Simulation summary

Compound; Space group; System; Theory; Remark; ¹⁷O Fermi contact term [MHz]; A_dip(¹⁷O) (A∥ = A_iso + 2A_dip) [MHz]; ¹⁷O nuclear quadrupole coupling e²Qq/h [MHz]; Integrated spin magnetization in the atom's Voronoi volume [electrons]
α-aluminum(III) oxide; R-3c, no. 167; (Ga_Al–O_i) defect complex, charge +1, spin 1/2, about C1 symmetry, nucleus: O with 3 Al at 1.87 to 1.99 Å and 1 Ga at 1.90 Å, 2.36 Å from the atom with the most spin; DD-PBE0 on HSE06 geometries; -; -8.04; -5.53; -2.75; 0.028
monoclinic HfO2; P21/c; Zr on Hf's site next to interstitial Cu, charge 0, spin 1/2, about C1 symmetry, nucleus: O with 3 Hf at 2.10 to 2.29 Å, 1 Cu at 2.19 Å and 1 Zr at 2.24 Å, 2.24 Å from the atom with the most spin; PBEsol on HSE06 geometries; this charge is never the stable one; -38.8; -10.3; 1.33; 0.075
baddeleyite (zirconium(IV) oxide); -; (Ga_Zr–N_O) defect complex, charge -1, spin 1/2, on the O site with 3 Zr at a mean 2.09 Å, about C1 symmetry, nucleus: O with 3 Zr at 2.04 to 2.17 Å, 2.96 Å from the atom with the most spin; PBEsol on HSE06 geometries; this charge is never the stable one; -4.17; -4.73; -0.63; 0.031